{"formula": "Sb2O2S", "sg": "Pnnm", "xc": "r2SCAN+D3(BJ)-ATM", "energy of formation [eV per atom]": -0.98}
{"formula": "TiVB4", "sg": "P6/mmm", "xc": "HSEsol+SOC", "density of states within about 0.2 eV of the Fermi level [states/eV per atom]": 0.243}
{"formula": "W7Ge", "sg": "Pm-3", "case": "on the lattice of V7Ge", "xc": "PBEsol", "density of states within about 0.2 eV of the Fermi level [states/eV per atom]": 0.573}
{"formula": "TiPt5P", "sg": "P4/mmm", "xc": "r2SCAN", "lattice constant a [Å]": 3.933, "lattice constant c [Å]": 6.877, "density [g/cm³]": 16.46, "mean distance to the nearest neighbour [Å]": 2.546}
{"formula": "BSi2P", "sg": "I-42d", "case": "at 4 GPa", "xc": "PET-MAD-S 1.6 (machine-learned potential)", "volume [Å³ per atom]": 14.7}
{"formula": "LiCuInAlTeS3", "sg": "P1", "xc": "vdW-DF2", "volume [Å³ per atom]": 24.6}
{"formula": "hcp Ag", "sg": "P63/mmc", "case": "+2% biaxial strain in the (11-20) plane", "xc": "LDA", "remark": "without LO-TO splitting", "top optical phonon [cm⁻¹]": 180}
{"formula": "Fe2Pt3Mn", "sg": "C2/m", "xc": "HSE06", "remark": "not the ground state", "density of states within about 0.2 eV of the Fermi level [states/eV per atom]": 0.295, "spin polarisation near the Fermi level [%]": -40.19, "largest spin moment on one atom [μB]": 4.322}
{"formula": "NaCsTa2S4", "sg": "P-3m1", "xc": "PET-MAD-S 1.6 (machine-learned potential)", "bulk modulus [GPa]": 77}
{"formula": "BaCd2AuZn", "sg": "I4mm", "xc": "r2SCAN", "resistivity times mean free path, ρλ (along c) [10⁻¹⁶ Ω m²]": 16.16}
{"formula": "Zr3GeO8", "sg": "I-42m", "case": "ε_biax = +2% in the (110) plane, all other strains zero", "xc": "LDA", "computed band gap [eV]": 3.85}
{"formula": "In3AlP2As2", "sg": "P3m1", "case": "under uniaxial strain of -3% in the [1-100] direction", "xc": "PBEsol", "lowest optical phonon at the zone centre (negative if imaginary) [cm⁻¹]": 34.42}
{"formula": "wurtzite CdS", "sg": "P63mc", "case": "-0.75% uniaxial strain along [1-100]", "xc": "OFR2", "energy relative to the unstrained cell [meV/atom]": 0.320, "uniaxial stress, positive in tension [GPa]": -0.326}
{"formula": "Zr4InN2S", "sg": "P-6m2", "xc": "PBEsol", "remark": "without LO-TO splitting", "top optical phonon [cm⁻¹]": 533}
{"formula": "Cs2NaLiSe2", "sg": "P-4m2", "xc": "WC", "volume [Å³ per atom]": 30.8}
{"formula": "In4SnO8", "sg": "C2/m", "case": "under uniaxial strain of -1.6% in the [001] direction", "xc": "vdW-DF-C09", "computed band gap [eV]": 1.00}